Computed values

| crystal | symmetry | method | remark | net magnetic moment [μB/atom] |
|---|---|---|---|---|
| As₂MgO₁₀Rb₂W | P1, triclinic | r²SCAN | - | 0.0 |
| ErFe₉Ti₂ | R3̄m, rhombohedral | r²SCAN | 4f moments left out | 1.5 |
| InNaS₂ | R3̄m, rhombohedral | r²SCAN | - | 0.0 |
| Ca₃GeO₉Si₂ | P1̄, triclinic | HSE06 | - | 0.0 |
| Cd₇HgSe₄Te₁₂Zn₈ | P1, triclinic | HSEsol | - | 0.0 |
| Zr2MoO4(PO4)2 | Pbcn | HSE06 | - | 0.0 |
| Co₃Ir₇ | C2/m, monoclinic | r²SCAN | - | 0.0 |
| Ca₁₅Cu₁₆O₃₂Sr | I4/mmm, tetragonal | r2SCAN+U | - | 0.0 |
| O₆Rb₂TeTi | R3, rhombohedral | HSE06 | - | 0.0 |
| Cu₃Ga₈Pd | P4/mmm, tetragonal | r²SCAN | - | 0.0 |
| cubic potassium aluminate | - | r²SCAN | - | 0.0 |
| LiO₈ScSe₂ | I4̄, tetragonal | r²SCAN | - | 0.0 |
| SiNF | Pmn21 | r2SCAN+rVV10 | - | 0.0 |
| SrPrEuNbO6 | P-1 | r2SCAN+rVV10 | 4f moments left out | 0.0 |
| BaO₆SrTeZn | F4̄3m, cubic | r²SCAN | - | 0.0 |
| BV₂ | I4/mcm, tetragonal | r²SCAN | - | 0.0 |